Calculations on monoclinic Na₄NiSbO₆ (space group C2) with r2SCAN+U yield a volume of 11.1 Å^3/atom.